According to HSE06, In substituting for Mo in free-standing monolayer 2H-MoTe₂ (remark: not checked against measurements) has a formation energy when neutral (from solid In and bcc Mo) of 3.18 eV.
At the r²SCAN+rVV10 level, an unsupported 5-cation-layer Hf₀.₅Zr₀.₅O₂ (210) slab cleaved from the antipolar Pbca phase (indexed on a 10.0 × 5.2 × 5.1 Å cell, Hf and Zr in alternate planes, bare) (remark: this method missed its lab check) shows a change from the bulk in the spacing between cation layers 1 and 2 (counted from the face with the higher vacuum level) of -10.2 %, a change from the bulk in the spacing between cation layers 2 and 3 (counted from the face with the higher vacuum level) of 3.8 %, a change from the bulk in the spacing between cation layers 3 and 4 (counted from the face with the higher vacuum level) of 5.8 % and a change from the bulk in the spacing between cation layers 4 and 5 (counted from the face with the higher vacuum level) of -16.0 %.
According to r²SCAN, a Zn atom (bonded to 5 O; 3.70 Å from the defect) at an O vacancy (charge 0; the missing O was bonded to 2 Ga and 1 Zn; nearest metals Zn at 1.5 Å, Ga at 1.6 Å, Ga at 2.3 Å, Ga at 2.5 Å and Ga at 3.4 Å) in amorphous oxide with a metal composition of In:Ga:Zn = 2:1:1 (remark: such values missed their lab check; a learned potential made the glass) has a quadrupole coupling C_Q of ⁶⁷Zn of -20.3 MHz and a field-gradient asymmetry η of 0.80.
At the rev-vdW-DF2 on r²SCAN+rVV10 geometries level, the reaction Ti-O + NH3 → Ti-NH2 + H-O of one molecule with one Ti-O bond in a-TiO₂ (lowest found in a search over such bonds) (remark: barely checked against measurements; a learned potential made the glass; probably about 0.2 eV too low, to judge by coupled cluster on molecules; the search is unsure in glasses with a metal; the attacked bond doesn't fully break) shows a transition-state energy (relative to the free gas and the empty glass) of 0.67 eV.
According to PBEsol on HSE06 geometries, substitutional Ga on the Sn site (GaSn) in rutile SnO₂ (space group P4₂/mnm) (charge +1, spin 1, about C2v symmetry, nucleus: Sn with 6 O at 2.06 to 2.07 Å, 4.68 Å from the atom with the most spin, mean of 2 alike) (remark: not a gapped ground state in this method) has a net spin on the atom (in its Voronoi cell) of -0.001 electrons.
According to ωB97M-V/SMD//B3LYP-D4, the cleavage of the Ga–N bond by aqueous OH⁻ in the GaCl₂(H₂O)-NH₂ cluster model of GaN (3 further explicit waters, etchant at 1 mol/L, hydrolysis) (remark: this method missed its lab check; includes the metal's uptake of water; the metal may hold too few waters) has a Gibbs energy of the reactant complex relative to the separated reactants (25 °C) of -31.3 kJ/mol, a Gibbs energy of the transition state relative to the separated reactants (Ga-N breaks, 25 °C) of -5.5 kJ/mol and a Gibbs energy of the product complex relative to the separated reactants (25 °C) of -20.7 kJ/mol.
According to r²SCAN+rVV10//rev-vdW-DF2, the reaction Co(iPr-amd)* + O* → Co(CH3CH(CH2)NC(CH3)NCH(CH3)CH3)* + OH* on Co(0001) (iPr-amd: N,N'-diisopropylacetamidinate) (remark: this method puts whole depositions too far uphill; its magnetic state may differ from rev-vdW-DF2's) has a reaction energy (each species adsorbed separately) of -0.09 eV.
According to PBE0-D3(BJ)//ωB97X-D3(BJ), the reactant complex of the gas-phase reaction Ru(cyclo[CHCHCHCHN])(EtCp) + Si(OH)(NH2)3 → Ru(cyclo[CHCHCHCHN])(OSi(NH2)3) + EtCpH (singlet; second reactant: a molecular model of a silanol on nitride; surface modeled: silicon nitride; EtCpH: 1-ethylcyclopentadiene) (remark: not checked against measurements) has an enthalpy at 298 K relative to the separated reactants of -41.1 kJ/mol.
At the ωB97M-V//ωB97X-D3(BJ) level, the gas-phase dissociative ionization e⁻ + SiMeF2 → SiF2⁺ + CH3 + 2 e⁻ (remark: not checked against measurements) shows a thermochemical threshold energy at 0 K of 12.43 eV.
At the RPBE//r²SCAN+rVV10 level, the reaction Si2H6(g) → SiH3* + SiH3* (dissociative adsorption; the two halves go to facing atoms of two dimer rows) at whichever two nearby dimer atoms give the lowest path (bare Si and bare Si) on clean Si(001)-2×1, strained by −3.0% in its plane (2.22 nm² cell) (remark: not checked against measurements; a state with two lone dangling bonds may have a lower, spin-polarized form) shows a reaction energy (from the separated reactants to the product) of -1.00 eV.
At the ωB97M-V//ωB97X-D3(BJ) level, the gas-phase dissociation Ta(NEt)H3⁻ → Ta(NEt)H2 + H⁻ (remark: not checked against measurements) shows a dissociation energy at 0 K of 3.42 eV.
According to HSE06, substitutional Be on the Ga site (BeGa) in CuAu-ordered Ga₀.₅Al₀.₅As (space group P4̄m2) (an ordered alloy) (remark: not checked against measurements) has a highest stable charge of 0.00 e and a lowest stable charge of -1 e.
At the PBEsol ΔSCF on r²SCAN+rVV10 geometries level, a Si atom (in Cl3Si2; bonded to 3 Cl and Si) of the adsorbed product of the step O-H* + (O)2Si(SiCl3)Cl* → (O)3Si(SiCl3)* + HCl (earlier: Si2Cl6 binds at O-H and loses Cl as HCl, then the grafted group loses Cl as HCl to another O-H; SiCl3 = trichlorosilyl) on amorphous SiO₂ bearing 4.1 OH groups per square nanometer (coverage 0.69 per nm²) (remark: not checked against measurements; one small patch, and a learned potential made the glass; the surface is metastable, as it has a lower form; the product may have lower forms) shows a core-level Si 2p3/2 binding-energy shift (relative to Si bonded to 3 Cl and Si in gaseous Si2Cl6) of -0.65 eV.
According to r²SCAN, polar orthorhombic (Pca21) ZrO2 with Sc on 12.5% of the cation sites and Ta on 12.5% of the cation sites (stress-free, one quasi-random Zr24Sc4Ta4O64 cell) (remark: not checked against measurements) has a lattice constant a of 5.263 Å, a lattice constant b of 5.038 Å and a lattice constant c of 5.071 Å.
At the r²SCAN+rVV10//rev-vdW-DF2 level, the reaction CNH* → NH* + C* on Rh(111) precovered with 4.0 C per nm² (1.01 nm² cell) (remark: not checked against measurements; the layer rearranges into a higher form than its reference, and a lower one may exist; the slab's lower magnetic state isn't used) shows a reaction energy (each species adsorbed separately) of 0.22 eV.
According to r²SCAN+rVV10, w-Al₀.₈₃Sc₀.₁₇N:Lu with Lu at 2.08% of cation sites (stress-free, one quasi-random Al39Sc8LuN48 cell, single domain) (remark: not checked against measurements) has a piezoelectric constant e33 of 1.95 C/m², a piezoelectric constant e31 of -0.68 C/m², a piezoelectric constant e15 of -0.30 C/m² and a piezoelectric constant e31,f of a clamped film of -1.56 C/m².